Calculated properties

BEEF-vdW run on Ba₄BiI₅(100) surface [Immm, #71], 5.2 Å film finished: ionization potential = 3.97 eV
sX-LDA run on BaCaLi₂P₂(112̄0) surface [P3̄m1, #164], 4.4 Å film finished: ionization potential = 3.33 eV
HSE12 run on LiCN4H2O [P-1], sheet, 1 layer finished: ionization potential = 6.61 eV
r2SCAN run on Br₆GeTlY(112̄0) surface [P312, #149], 10.8 Å film finished: ionization potential = 6.70 eV
HISS run on K₂NbO₄Rb(100) surface [I4̄2m, #121], 5.9 Å film finished: ionization potential = 6.05 eV
HSE06 run on SrCuBiS3 [P21/m], (010) surface, 7.9 Å film finished: ionization potential = 5.02 eV
LDA+U run on dittmarite-type H₂KMnO₅P(100) surface, 8.5 Å film (remark: not the ground state) finished: ionization potential = 5.51 eV
rSCAN run on HgKSe(001) surface [C2/m, #12], 7.2 Å film finished: ionization potential = 3.54 eV
BLYP run on AuGaTe₃(010) surface [P1̄, #2], 6.4 Å film finished: ionization potential = 4.13 eV
HSE06 run on GeSi₃(100) surface [P4̄m2, #115], 9.7 Å film, hydrogen-capped finished: ionization potential = 4.94 eV
PBEsol+D3 run on Ca₂N₂Sr(112̄0) surface [P3̄m1, #164], 5.9 Å film finished: ionization potential = 2.01 eV
GAM run on CdHgOSe [Pca21], (100) surface, 16.7 Å film finished: ionization potential = 5.25 eV
r2SCAN+D3(BJ)-ATM run on NaAlH4 [I41/a], (101) surface, 13.5 Å film finished: ionization potential = 5.90 eV
HSEsol run on BaBr₆Ca₂(112̄0) surface [P3̄1m, #162], 14.7 Å film finished: ionization potential = 7.81 eV
vdW-DF3-opt1 run on Ba₂I₂MgS₂(100) surface [I4/mmm, #139], 7.4 Å film finished: ionization potential = 4.38 eV
PBEsol run on GeO₆Si₂(010) surface [C2/c, #15], 11.1 Å film finished: ionization potential = 6.31 eV
HSE06 run on Pb₃S₂Se(100) surface [Immm, #71], 8.4 Å film finished: ionization potential = 4.99 eV
MS1 run on GaGeSbSe [P3m1, #156], 2D form, 1 layer finished: ionization potential = 4.88 eV
r2SCAN run on CoAsS [Pca21], (010) surface, 5.5 Å film finished: ionization potential = 5.04 eV
HLE17 run on HgSSeZn(110) surface [P222₁, #17], 8.1 Å film finished: ionization potential = 7.20 eV
TM run on AgBSe₂, (110) surface slab, about 8 Å thick (on the ordered crystal's own axes) finished: ionization potential = 5.37 eV
r2SCAN run on Fr2NaAlCl6 [Fm-3m], (110) surface, 7.3 Å film finished: ionization potential = 6.82 eV
optB86b-vdW run on orthorhombic ClO₄Tl(001) surface, 11.2 Å film finished: ionization potential = 7.46 eV
PBEsol run on trigonal F₆Li₂Zr(101̄1) surface, 9.5 Å film finished: ionization potential = 9.66 eV